Q: What does MACE-MPA-0 (machine-learned potential) give for the Al_{i} (q = 0) defect in In2GaAl2P5 (Cm) (30-atom supercell, referenced to the pure elements)?
A: The defect formation energy is 1.97 eV.

Task: estimate the LDA result for the He_{i} (q = 0) defect in sodium octafluoroprotactinate(V) (Na3PaF8) (I4/mmm) (24-atom supercell, referenced to the pure elements) (remark: doubtful: it includes the strain energy of another functional's geometry).
Answer: defect formation energy 0.10 eV

Q: What does SCAN give for the Al_{Sb} (q = 0) defect in aluminum antimonide (AlSb) (P3m1) (in-plane strain: +1% biaxial, plane: (0001), cell size: 36 atoms, μ_Al at the Al-rich limit) (remark: doubtful: it includes the strain energy of another functional's geometry)?
A: The defect formation energy is 2.25 eV.

Q: What does PBEsol give for a neutral Ti vacancy (site 1 of 3) in Ti4Pt4Ge3Si (Amm2) (24-atom cell, from the pure elements)?
A: The defect formation energy is 4.46 eV.

Q: What does SevenNet-l3i5 (machine-learned potential) give for the Sn_{S} (q = 0) defect in Sn2Ge2SSe3 (R3m) (32-atom supercell, referenced to the pure elements)?
A: The defect formation energy is 1.51 eV.

Task: estimate the r2SCAN result for a neutral Sn vacancy (site 2 of 2) in Sn2Si7C (P1) (30-atom cell, from the pure elements) (remark: doubtful: it includes the strain energy of another functional's geometry).
Answer: defect formation energy 1.26 eV

Q: What does PBE give for a neutral S-on-As antisite in AgAsS2 (R-3) (24-atom cell, from the pure elements) (remark: doubtful: it includes the strain energy of another functional's geometry)?
A: The defect formation energy is 1.41 eV.

Q: What does PBE give for a neutral Mg vacancy in Mg2Mn2N (P4/mmm) (30-atom cell, from the pure elements) (remark: not the ground state; doubtful)?
A: The defect formation energy is 0.51 eV.

Q: What does LDA give for a neutral Ti vacancy (site 2 of 2) in HfTi4N5 (C2/m) (30-atom cell, from the pure elements) (remark: doubtful: it includes the strain energy of another functional's geometry)?
A: The defect formation energy is 3.85 eV.

Q: What does SevenNet-l3i5 (machine-learned potential) give for the Mg_{Cd} (q = 0) defect in ordered Mg0.5Cd0.5Ag (Fm-3m) (32-atom supercell, referenced to the pure elements)?
A: The defect formation energy is -0.26 eV.

Task: estimate the PBE result for the Cu_{i} (q = 0) defect in H6AlO4Cl (C2/c) (48-atom supercell, referenced to the pure elements) (remark: doubtful: it includes the strain energy of another functional's geometry).
Answer: defect formation energy 3.48 eV

Q: What does rev-vdW-DF2 give for a neutral C vacancy in YNi2B2C (I4/mmm) (30-atom cell, from the pure elements) (remark: doubtful: it includes the strain energy of another functional's geometry)?
A: The defect formation energy is 0.79 eV.